Within r2SCAN meta-GGA, an O atom (bonded to 1 In, 1 Ga and 2 Zn; 3.49 Å from the defect) at interstitial H (charge -1; as a hydroxyl; nearest metals Ga at 2.5 Å, In at 2.7 Å, Zn at 3.0 Å, In at 3.4 Å and In at 3.5 Å) in amorphous InGaZnO4 (cooled at 270 K/ps) (remark: such values missed their lab check; a learned potential made the glass; it may ionize in a larger cell; metals trap two of the electrons, and in HSE06 such forms are almost never as stable as charge +1; the sign means little, as η is near 1) is found to have a ¹⁷O quadrupole coupling C_Q (eQV_zz/h) of -3.41 MHz and a quadrupole asymmetry parameter η of 0.91.